Computed values

When a Re-for-Mg substitution in MgZnSe₂ [P4̄m2, tetragonal] (chemically ordered alloy) is calculated with DD-RSH-CAM (remark: spin-orbit coupling matters here, and is left out; less sure for a partly filled d or f shell), the (3+/2+) CTL above the VBM is 0.44 eV, the (3+/2+) CTL below the CBM is 3.32 eV, the (2+/+) CTL above the VBM is 1.08 eV, the (2+/+) CTL below the CBM is 2.68 eV, the (+/0) CTL above the VBM is 1.73 eV and the (+/0) CTL below the CBM is 2.02 eV. When an O atom (bonded to 1 In and 2 Ga; 3.43 Å from the defect) at interstitial H (charge -1; as H on metal; nearest metals Ga at 1.8 Å, In at 2.0 Å, In at 2.1 Å, Ga at 3.0 Å and Ga at 3.6 Å) in non-crystalline In-Ga oxide of metal composition In:Ga = 1:2 is calculated with r²SCAN (remark: such values missed their lab check; a learned potential made the glass; usually not the lowest form at this charge), the ¹⁷O quadrupolar coupling constant C_Q is 5.09 MHz and the ηQ is 0.35. When a Zn atom (bonded to 5 O; to 4 O without the defect; 2.56 Å from the defect) at interstitial H (charge -1; as a hydroxyl; nearest metals Zn at 2.3 Å, Zn at 2.4 Å, Zn at 2.5 Å, Zn at 2.6 Å and In at 2.8 Å) in In-Ga-Zn oxide (amorphous, 2:1:3 metal atomic ratio) is calculated with LAK on r2SCAN geometries (remark: such values missed their lab check; a learned potential made the glass; metals trap two of the electrons, and in HSE06 such forms are almost never as stable as charge +1; includes a lasting rearrangement of the glass), the ⁶⁷Zn quadrupole coupling C_Q (eQV_zz/h) is -25.6 MHz. We ran RPBE on Si-for-Mo substitution at the (211) twin boundary in C11b MoSi₂ (0.85 nm² per antisite atom) (remark: not checked against measurements; the antisite atom relaxes over 1 Å off that site) and found that its minimum segregation energy over all sites, relative to a substitutional site in bulk MoSi₂ (negative if bound) is -2.08 eV.